Computed values

Fe5Co4Pd (P4/mmm) / MACE-MPA-0 (machine-learned potential) / volume: 12.2 Å³/atom
Al2AsSb (P-4m2) / LDA (remark: doubtful) / mean electronic relative permittivity: 11.37 / long-wavelength refractive index (mean over directions): 3.372
Zn5SeTe4 (Imm2) / LDA / hole mass (harmonic mean over directions): 0.198 m_e
hafnium zirconate (P21), +2.4% biaxial strain in the (010) plane / GGA-PBEsol (remark: doubtful) / hole mass (harmonic mean over directions): 2.721 m_e
HfSnSe4, sheet, -2% uniaxial strain along a shortest lattice vector / GGA-PBE / transverse strain in the plane: 0.440 %
VTi2HfO8 (P2), +1% uniaxial strain along [010] / PET-OMat-S (machine-learned potential) / energy relative to the unstrained cell: 0.545 meV/atom / uniaxial stress, positive in tension: 1.443 GPa
Hg3Zn2SeTe4 (Imm2) / PET-MAD-S 1.6 (machine-learned potential) / bulk modulus: 43 GPa
Zr2LaNaO6 (Pmm2) / SevenNet-l3i5 (machine-learned potential) / volume: 14.6 Å³/atom